Formula; System; Method; Remark; Modification-induced vacuum level shift, measured against the potential deep inside the slab [eV]
S-adsorbed Ge(100) (θ = 12.5 S/nm², clean starting surface: p(2×2), buckled dimers); 1.28 nm² cell; rev-vdW-DF2//r2SCAN+rVV10; "a rebuilt layer, which a real surface needn't reach; r2SCAN+rVV10 missed its lab check on level shifts"; 1.11
WZ-ZnO(101̄0) (clean surface + 4.5 H_ads per nm²); 1.34 nm² cell; HSE06//r2SCAN+rVV10; -; 0.41
initially clean amorphous InGaZnO₄ after adsorption of 3.4 HF/nm²; 1.16 nm² cell; rev-vdW-DF2//r2SCAN+rVV10; "a rebuilt layer, which a real surface needn't reach; one patch of a glass that a learned potential made"; -0.12
initially bare Si(111), with adatoms and rest atoms (2×2), after adsorbing 2.0 HBr per nm²; 1.53 nm² cell; rev-vdW-DF2//r2SCAN+rVV10; "a rebuilt layer, which a real surface needn't reach; r2SCAN+rVV10 missed its lab check on level shifts"; 0.26
initially bare hexagonal La2O3(0001), after replacing 1.7 O per nm² by 2 Br each; 1.20 nm² cell; HSE06//r2SCAN+rVV10; -; 1.40
InP(110) slab, initially bare, with Br surface coverage of 16.3 atoms per square nanometre; 1.47 nm² cell; r2SCAN+rVV10; "a lower structure may exist; a rebuilt layer, which a real surface needn't reach; this method missed its lab check on level shifts"; 1.44
HCl/m-ZrO₂(1̄11) at a coverage of 1.5 HCl per nm², starting from the clean surface; 1.33 nm² cell; HSE06//r2SCAN+rVV10; -; 0.17
hydroxylated MgO(111), with 13.1 bridging OH per nm², after adsorbing 8.7 HCl per nm²; 0.92 nm² cell; r2SCAN+rVV10; a rebuilt layer, which a real surface needn't reach; 4.11